DFT results

Crystal & Space group & Functional & Remark & Mixing energy relative to Ca2Zn3Al and Ca2Cu3Al in the P63/mmc structure [meV/atom] \\
\hline
orthorhombic AlCa2CuZn2 & No. 63 & PBEsol & doubtful & 1.771 \\